Calculated properties

Task: estimate the HSE06 on r2SCAN geometries result for an O atom (neighbours Zn at 2.15 Å (which has 4 O), In at 2.15 Å (6 O), In at 2.17 Å (6 O), In at 2.18 Å (4 O); 3.43 Å from the defect) at an O vacancy holding one H (charge 0; as H on metal; the missing O was bonded to 3 In and 1 Zn; nearest metals Zn at 1.9 Å, In at 2.0 Å, In at 2.3 Å, In at 2.6 Å and Zn at 3.7 Å) in amorphous In-Ga-Zn oxide (In:Ga:Zn = 1:1:2) (remark: a learned potential made the glass; it may ionize in a larger cell; this form is never the stable one in HSE06).
Answer: s-channel spin population in the atom's projector augmented-wave sphere 0.008 electrons and p-projected spin density integrated over the atomic PAW sphere 0.053 electrons

Q: What does B3LYP-D4/C-PCM give for the third transition state in the aqueous cleavage of the Si-Si bond of Si(SiH3)(OH)2-SiH3 (a cluster model of silicon) by F⁻ (6 further explicit waters, etchant at 1 mol/L, associative path; at this point: H transfer)?
A: The Si–Si_LG distance (LG: leaving group) is 4.172 Å and the imaginary frequency magnitude is 737 cm⁻¹.

Q: What does optB86b-vdW give for a 6-layer MoS$_{2}$ multilayer stacked AbA BcB CaC AbA CaC AbA from the bottom up (sites lettered from the bottom, anions in capitals) (remark: not checked against measurements)?
A: The atom-averaged electrostatic potential of layer 2 minus that of layer 1 (counting from the bottom) is -50.3 mV, the atom-averaged electrostatic potential of layer 3 minus that of layer 2 (counting from the bottom) is -59.3 mV, the atom-averaged electrostatic potential of layer 4 minus that of layer 3 (counting from the bottom) is -57.9 mV, the atom-averaged electrostatic potential of layer 5 minus that of layer 4 (counting from the bottom) is 56.5 mV and the atom-averaged electrostatic potential of layer 6 minus that of layer 5 (counting from the bottom) is -65.3 mV.

Task: estimate the optB88-vdW on rev-vdW-DF2 geometries result for an ordered monolayer of the phosphonic acid C11H25O3P (R-PO(OH)2 → RPO3H* + ½ H2, R = undecyl) on bare Ni(111) (3.85 molecules per nm², 1 per cell) (remark: not checked against measurements; noisy by about 0.05 eV).
Answer: Φ$_{bare}$ 5.39 eV

Task: estimate the DFT (r2SCAN) result for an In atom (bonded to 5 O at 2.13 to 2.22 Å) in amorphous indium-zinc oxide (2:1 In:Zn) (defect-free, quenched sample 3) (remark: such values missed their lab check, which had only other elements; a learned potential made the glass; the sign means little, as η is near 1).
Answer: ¹¹⁵In NQCC (C_Q) -144 MHz and η (EFG) 0.99

Q: What does HSE06 ΔSCF on r2SCAN geometries give for a Zn atom (with a share of the trapped electrons; neighbours O at 1.93, 1.98 and 2.08 Å; nearest metal Zn at 2.43 Å; 1.8 Å from the defect) at an O vacancy (charge 0; the missing O was bonded to 1 Ga and 3 Zn; nearest metals Zn at 1.4 Å, Zn at 1.8 Å, Zn at 1.8 Å, Ga at 3.2 Å and Zn at 3.2 Å) in amorphous Ga-Zn oxide (Ga:Zn = 1:2) (remark: not checked against measurements; a learned potential made the glass; includes a lasting rearrangement of the glass)?
A: The Zn 2p core-level shift (CLS) from the mean Zn binding energy in the pristine film is -0.12 eV.

Task: estimate the HSE06 on r2SCAN geometries result for an O atom (bonded to 2 In and 1 Ga; 3.21 Å from the defect) at an O vacancy (charge 0; the missing O was bonded to 4 In; nearest metals In at 1.8 Å, In at 2.1 Å, In at 2.3 Å, In at 2.7 Å and Ga at 3.7 Å) in amorphous indium-gallium oxide (2:1 In:Ga) (remark: such values missed their lab check; a learned potential made the glass).
Answer: NQCC C_Q for ¹⁷O 5.17 MHz

Task: estimate the r2SCAN+rVV10 with HSE06 band edges result for a $\mathrm{Pd_{Ge}}$ center in cristobalite-like GeSe$_{2}$ (I$\bar{4}$2d) (in the growth that favours it most, with chemical potentials relative to the elements of -0.69 eV for Pd and -0.63 eV for Ge) (remark: the defect may not keep this charge in a larger cell; an unsure finite-size correction; not checked against measurements).
Answer: formation energy in the +4 charge state with the Fermi level at the valence band maximum 2.46 eV